Calculated properties

Calculations on Cd substituting for Al in SrAl2Si2 [P-3m1] (1 in 12) with PET-MAD-S 1.6 (machine-learned potential) yield a substitution energy of 0.55 eV.